DFT results

r²SCAN ΔSCF predicts that an added Nb atom (bonded to 4 O at 1.92 to 2.69 Å and 1 Al at 2.65 Å; 2.2 Å into the monoclinic HfO2(001) from the electrode's outer plane) at Nb on Hf's site (2.2 Å into the monoclinic HfO2(001) from the electrode's outer plane) in a stack of monoclinic HfO2(001) between Ti3AlC(001) electrodes (remark: atoms' shifts narrowly missed their lab check; one small model of the interface; the stack's own moments are left out; a final state screened by an electron from the metal, up to 1 eV under the poorly screened one; the oxide's binding energies are probably too high) has a difference of the Nb 3d binding energy from that of gaseous NbF5 (the solid's counted from the Fermi level, and the gas's from the vacuum level) of -13.01 eV.